- oxygen-vacancy–nitrogen complex near the interface of a-Al2O3-capped β-Ga2O3(-201), d_int = 0.7 Å (in a-Al2O3, from interface #2): HSE06 (remark: one site in one model; includes a wider rearrangement of the stack; an unsure charge correction; this method missed its lab check) (+5/+1) charge transition level above the VBM of β-Ga2O3 1.91 eV, (+5/0) charge transition level above the VBM of β-Ga2O3 1.94 eV
- Al on Ga's site near the interface of amorphous SiO2 on β-Ga2O3(-201), at a depth of 2.5 Å inside the β-Ga2O3, measured from interface 1: TASK (remark: one site in one model; one charge is only metastable; includes a wider rearrangement of the stack; involves a charge at which the stack's own anions bond to each other; the same calculation in HSE06 missed its lab check) (+2/0) charge transition level above the VBM of β-Ga2O3 -0.06 eV